{"compound": "a-InGaZnO4 (cooling rate 270 K/ps)", "system": "O atom (bonded to 3 In; 2.88 Å from the defect) at an O vacancy holding one H (charge -1; as H on metal; the missing O was bonded to 1 In, 1 Ga and 2 Zn; nearest metals Ga at 1.9 Å, Zn at 2.4 Å, Zn at 2.5 Å, In at 2.9 Å and Ga at 3.4 Å)", "method": "LAK on r2SCAN geometries", "remark": "such values missed their lab check; a learned potential made the glass; it may ionize in a larger cell; metals trap two of the electrons, and in HSE06 such forms are almost never as stable as charge +1", "quadrupole coupling C_Q of ¹⁷O [MHz]": 4.08}